DFT (LDA) run on Ca-doped wurtzite ZnO with Ca on 50% of cation sites, zero stress, one Zn24Ca24O48 SQS supercell, coherent switching path through the planar layered-hexagonal structure (remark: the same calculation in r2SCAN+rVV10 missed its lab check; real films switch at far lower fields) finished: forward-switching intrinsic E_c, from the steepest gradient of the energy–polarization path = 5.1 MV/cm, intrinsic E_c from the steepest slope of the path (backward) = 4.2 MV/cm
LAK on r2SCAN geometries run on amorphous 1:1:4 indium-gallium-zinc oxide, Zn atom (bonded to 4 O at 1.89 to 2.02 Å), pristine, quenched model 4 (remark: such values missed their lab check; a learned potential made the glass) finished: zinc-67 quadrupolar coupling C_Q = -13.4 MHz
DFT-r2SCAN run on low-density amorphous InGaZnO4 (5.24 g/cm³), O atom (bonded to 1 In, 1 Ga and 1 Zn at 1.87 to 2.04 Å), pristine, quenched model 8 (remark: such values missed their lab check; a learned potential made the glass) finished: ¹⁷O quadrupole coupling constant (C_Q) = 5.07 MHz, η_Q = 0.65
r2SCAN+rVV10 run on anatase cell of 8 TiO2 units with 1 Be and 2 Ta occupying Ti positions, most favorable arrangement found, P1 symmetry, no external stress, a ≤ b in the ideal anatase frame (remark: not checked against measurements; includes local shifts around the defects) finished: average polar displacement of Ti along a = 0.014 angstrom, mean polar displacement Δ_Ti along b = 0.028 angstrom, polar displacement parallel to c averaged over titanium sites = 0.015 angstrom
RPBE//rev-vdW-DF2 run on CCHCHCCHC* → CCHCHC* + CHC* on Rh(111) precovered with 4.0 N atoms/nm², slab area 1.01 × 10⁻¹⁴ cm² per cell (remark: the layer rearranges into a higher form than its reference, and a lower one may exist) finished: intrinsic activation energy of the surface step, from the adsorbed reactant = 1.46 eV
r2SCAN+rVV10 run on bare Si(111)-(2×2) with adatoms and rest atoms, with adsorbed HF, not dissociated, surface concentration 0.65E14 cm-2 (remark: at best metastable, as a reacted form is lower in r2SCAN+rVV10) finished: closest-contact distance between adsorbate H and surface Si atoms not bonded to each other = 2.26 angstrom, largest-magnitude change in F-H bond length on adsorption (signed) = 0.034 angstrom
ωB97M-V//r2SCAN+rVV10 with a CCSD(T) cluster correction run on amorphous SiO2 with a surface OH concentration of 4.1 per nm², reaction O-H* + (O)2AlEt* → (O)3Al* + C2H6 (later ligand exchange; following O-H* + AlEt3 → O-AlEt2* + C2H6 and then O-H* + O-AlEt2* → (O)2AlEt* + C2H6; the grafted Al is bonded to two O of the surface), slab model with a 1.45 nm² lateral cell (remark: r2SCAN+rVV10 missed its lab check on barriers; may be largely strain; one patch of a glass that a learned potential made) finished: barrier height = 1.60 eV
r2SCAN with HSE06 band edges run on MgO (Fm-3m), Hf on Mg's site (remark: a further charge may be stable) finished: upper limit of the stable charge-state range = 2 e, lower limit of the stable charge states = 0.00 e
r2SCAN+rVV10 run on a Si dangling bond (backed by three Si) near the interface of Si2N2O on Si(001), 1.0 Å into the Si from interface 2, total charge 0, reaction: Si-H + HF → Si-F + H2 (remark: one path at one site in one model; the bonds that change differ from those named; not checked against measurements) finished: forward energy barrier = 1.55 eV, reverse reaction barrier = 2.09 eV, reaction energy = -0.54 eV
a collision-limit estimate on PBE0-D3(BJ) with Lindemann falloff run on gas-phase reaction Al(N(CH3)2)2(CH3) → Al(N(CH3)2)(CH3) + N(CH3)2 (remark: not checked against measurements) finished: common logarithm of an upper bound to k in s⁻¹ at 300 °C, N2 bath gas at 100 Pa = -13.2
r2SCAN+rVV10//rev-vdW-DF2 run on an adlayer of TiCp on Si/Ti-terminated C54-TiSi2(131) (axes a < b < c), 1.11 nm² cell (remark: not checked against measurements) finished: average formation energy per adsorbate at a coverage of 0.9 nm⁻², relative to bulk Ti and gas-phase CH4 and H2 = 3.88 eV, average formation energy per adsorbate at a coverage of 1.8 nm⁻², relative to bulk Ti and gas-phase CH4 and H2 = 3.89 eV
HSE06 on r2SCAN geometries run on amorphous GaZnO_x (Ga/Zn = 2/1), H atom (neighbours Ga at 1.58 Å (which has 3 O), Zn at 1.92 Å (3 O); nearest O at 2.53 and 2.62 Å) at an O vacancy holding one H (charge 0; as H on metal; the missing O was bonded to 2 Ga and 1 Zn; nearest metals Ga at 1.9 Å, Ga at 2.0 Å, Zn at 2.1 Å, Ga at 2.6 Å and Zn at 3.1 Å) (remark: a learned potential made the glass; this form is never the stable one in HSE06) finished: s-projected atomic spin population (PAW sphere) = 0.001 electrons
B2GP-PLYP-D3(BJ)//ωB97X-D3(BJ) run on gaseous GeHF2, name: difluorogermyl radical (remark: not checked against measurements) finished: vertical ionization potential = 10.21 eV, adiabatic ionization potential = 8.95 eV, electron affinity at the fixed neutral geometry = 1.90 eV, AEA = 2.58 eV, VDE (anion) = 3.06 eV
DFT-r2SCAN run on hexagonal GaN, N(i)–P(N) center, net charge -1 e finished: Bader effective charge of an individual N atom at a distance of 3.0 Å from the defect center = -1.61 e, average net Bader charge of 2 nitrogen atoms at a distance of 3.1 Å from the defect centre = -1.60 e, average net Bader charge of 3 nitrogen atoms at a distance of 3.2 Å from the defect centre = -1.60 e, Bader effective charge of an individual Ga atom at a distance of 3.4 Å from the defect center = 1.64 e, Bader effective charge of an individual N atom at a distance of 3.6 Å from the defect center = -1.60 e, Bader effective charge of an individual N atom at a distance of 3.7 Å from the defect center = -1.60 e
PBE0-D3(BJ)/SMD//B3LYP-D4 with no outer waters run on aqueous conversion of [Hg(C2H7NO)(H2O)3]²⁺ (roughly trigonal bipyramidal, singlet, ligand bound by 1 alcohol OH and 1 amine N, protonated at coordinated alcohol O) to [Hg(C2H7NO)(H2O)4]²⁺ (square pyramidal, singlet, ligand bound by 1 amine N, protonated at alcohol O), balanced by liquid water; ligand, in any protonation state: ethanolamine (remark: not checked against measurements) finished: change in standard Gibbs free energy at 25 °C = 8.8 kJ/mol
r2SCAN-D4/SMD//B3LYP-D4 run on process Br2 + Ge(OH)2(SiH3)2 → GeBr(OH)2(SiH3) + SiH3Br in the aqueous phase, 1 M in pure H2O, no dissociation, no explicit solvent waters (remark: checked against only a few measurements) finished: free energy of reaction ΔG_r (T = 25 °C) = -274.1 kJ/mol
harmonic transition-state theory on RPBE//rev-vdW-DF2 run on the reaction MoCl2* → MoCl* + Cl* on Mo(110) precovered with 5.3 C per nm², 1.12 nm² cell (remark: the surface itself rearranges; the layer rearranges into a higher form than its reference, and a lower one may exist; the layer has a lower arrangement that the search missed) finished: log10(k_rev/s⁻¹) at 300 °C, per site at unit coverages = 3.9
r2SCAN+rVV10 run on substrate-free HfO2 film 8 cation layers thick, cut parallel to the (-101) plane of the monoclinic P21/c crystal, adsorbate density 1 H2O/35 Å² on each face (remark: this method missed its lab check) finished: surface formation energy (mean of both faces, relative to the crystal and free H2O at 0 K) = 0.94 J m⁻², [E(slab + n H2O) − E(bare slab) − n E(H2O)]/n = -1.972 eV
rev-vdW-DF2 run on reaction Ti(N(CH3)2)2(Cp)* → Ti(N(CH3)2)(Cp)* + N(CH3)2* on Si-terminated TiSi(210) (axes b < c < a) finished: titanium-nitrogen distance in the activated complex (bond being broken) = 3.58 angstrom, magnitude of the imaginary frequency at the transition state in the rigid-slab approximation = 40 cm^-1, net QTAIM charge on the adsorbate in the transition state = -0.13 e, ΔZPE‡ (forward) = -0.07 eV
scalar-relativistic r2SCAN run on free pair of neutral chlorine and tin atoms, in the lowest electronic state located finished: HOMO level at 2 Å separation = -3.74 eV, HOMO level at 2.2 Å separation = -4.06 eV
r2SCAN with spin–orbit coupling run on orthorhombic HfRuSi (#46), r2SCAN-optimized geometry with lattice parameters c < a < b finished: average Fermi velocity = 3.76 ×10⁵ m/s
DFT-PBEsol run on rutile polymorph of TiO2, (111) thin film under 50% of the strain needed to match the WO2 lattice, space group C2/c, parent rutile axes a ≤ b, single-domain state at 0 K, strain held fixed (remark: the same calculation in r2SCAN+rVV10 missed its lab check; undoped rutile TiO2 comes out much too soft) finished: out-of-plane ε_r between E = −1 and +1 MV/cm = 188, out-of-plane polarization change ΔP_⊥ under an applied field of 1 MV/cm = 16.52 μC/cm², energy stored per unit volume at a through-thickness field of 1 MV/cm = 7.85 J/cm³
r2SCAN+rVV10 run on wurtzite Al0.67Sc0.33N with charge-compensating vacancies on 2.08% of cation sites and 2.08% of N sites, cell and ions relaxed to zero stress, single Al31Sc16N47 SQS cell finished: effective coordination of Al atoms = 3.9, average length of bonds to Al = 1.900 angstrom, effective coordination of Sc atoms = 4.0, average length of bonds to Sc = 2.082 angstrom, effective coordination of N atoms = 3.7, average length of bonds to N = 1.941 angstrom
r2SCAN on r2SCAN+rVV10 geometries run on vitreous Zr2Al2O7, one He atom, min.-energy site, 1 cell, d(center–nearest atom) = 2.18 Å in pristine glass, min. contact d(He···O) = 2.32 Å (remark: not checked against measurements; a learned potential made the glass) finished: E_sol (vs. free gas, < 0 if bound) = 0.55 eV
DFT-r2SCAN run on fcc Cu(111) / 1 atomic plane of hcp Ru(0001) / fcc Cu(111) junction, bottom-to-top order, 13:12:13 commensurate interface supercell (surface cells per layer), max. strain 1.8%, layer-to-layer twist of close-packed rows 16°, then 16°, top and bottom electrodes aligned (remark: this method missed its lab check; an idealized interface; a layer is distorted or partly rebuilt; it has moments that may be an artifact; a lower structure may exist) finished: work of adhesion between the Ru and the upper Cu = 3.62 J m⁻²
DFT-HSE06 run on sphalerite ZnTe, Na(Zn) defect (remark: spin-orbit coupling matters here, and is left out; may be too deep; not checked against measurements) finished: acceptor ionization energy (0/−) = 0.25 eV, E_c − ε(0/−) = 2.08 eV; vs expt.: ZnTe (F-43m): defect level above the valence band = 0.063 eV (for Na, acceptor, Zn site), defect level above the valence band = 62.8 meV (for Na, acceptor)
r2SCAN+rVV10 run on 5-layer stack of BN in Ab Ca Ab Bc Cb stacking, stacking order: bottom → top, anions: uppercase (remark: not checked against measurements) finished: mean on-site electrostatic potential of layer 2 with respect to that of layer 1 (layers labeled from the bottom) = -90.4 mV, number of electrons transferred per unit area from layer 1 to layer 2 above it = 2.99 ×10¹² cm⁻², mean on-site electrostatic potential of layer 3 with respect to that of layer 2 (layers labeled from the bottom) = 122.4 mV, number of electrons transferred per unit area from layer 2 to layer 3 above it = -3.26 ×10¹² cm⁻², mean on-site electrostatic potential of layer 4 with respect to that of layer 3 (layers labeled from the bottom) = 121.5 mV, number of electrons transferred per unit area from layer 3 to layer 4 above it = -3.22 ×10¹² cm⁻²
DFT-PBEsol run on orthorhombic Ti3B4 (#71) (remark: not checked against measurements) finished: square of the intraband plasma energy along the a axis = 25.8 eV², squared Drude plasma frequency (ħω_p)² along b = 12.0 eV², (ħω_p,c)² = 9.87 eV²
r2SCAN+rVV10 run on unsupported (-201) thin film of β-phase (C2/m) Ga2O3 with a thickness of 6 cation layers, indexed using lattice parameters 12.2, 3.0 and 5.8 Å, 2×1 simulation cell, 1 H2O per 45 Å² added to each of the two surfaces (remark: not checked against measurements; sensitive to the arrangement of H) finished: abs(E_vac(top face) − E_vac(bottom face)) = 0.01 eV, ionization energy shift with respect to the bare film (referenced to the bulk band edge, average of both faces) = -0.53 eV
optB88-vdW//rev-vdW-DF2 run on reaction RuF* → Ru* + F* on Ru(0001) precovered with 7.9 SiF per nm², slab area 1.02 × 10⁻¹⁴ cm² per cell (remark: this method puts whole depositions too far uphill; the layer rearranges into a lower form than its reference; the layer has a lower arrangement that the search missed; the search may have missed a lower arrangement of the layer) finished: ΔE_rxn (species adsorbed separately) = -0.04 eV
PBEsol on r2SCAN+rVV10 geometries run on free-standing (211) slab of antipolar orthorhombic (Pbca) ZrO2 with 5 cation layers, top and bottom surfaces each with 8 H2O added per 91 Å², Miller indices of the 10.1 × 5.3 × 5.1 Å cell (remark: not checked against measurements) finished: E − E_ref (ref.: bulk monoclinic P21/c with isolated H2O at 0 K) = -63.0 meV per cation, energy of the uncleaved crystal above the bulk monoclinic phase (space group P21/c) = 41.0 meV per cation
r2SCAN+rVV10 run on Ir(111), with a quarter layer of O in fcc hollows (2×2), O atom (bonded to C, and to Ir of the surface) of intact adsorbed Mo(CO)6, coverage 0.98 per nm² (remark: partly dissociated, with a bond stretched by over 18%; at best metastable, as a reacted form is lower; a bond of the surface opens) finished: bond length d(O-C) = 1.21 angstrom, oxygen–iridium bond distance to the surface = 2.31 angstrom, z − z(top heavy atom of the adsorbate-free surface) = 1.1 angstrom